Calculated properties

Within r²SCAN+rVV10 with independent particles and HSE06's gap, at long wavelengths, ThBa2S6 (P42/nmc) is found to have a long-wavelength birefringence in the independent-particle approximation of 0.100 and a n(0) (IPA) of 2.32. KBaGe6 (P-6m2) was studied in r²SCAN+rVV10, where its largest principal value of ω_p equals 9.47 eV and its ratio of the largest to the intermediate principal plasma frequency equals 4.8. Within r²SCAN+rVV10, ordered Cs0.4Li0.6Br (C2/m) is found to have a density of 3.75 g/cm³, a signed distance to the hull of all other phases (positive above) of 6 meV per atom and an energy of cohesion of 3.24 eV/atom. GaIn2Pt2Pd (Cmmm) was studied in r²SCAN+rVV10, from the Fermi surface, where its average Drude plasma frequency equals 5.75 eV.